O3 adsorbed on Ru(0001) precovered with 1.9 (EtCp) per nm² (1.59 nm² cell) was studied in rev-vdW-DF2 (remark: includes a transfer of charge that depends on the cell, and is probably overstated; an adsorbed state may be short-lived; only a state on top of the layer, and a chemisorbed one may have been missed; it may split as it lands), where its maximum O–O bond distance in the adsorbate equals 1.34 Å.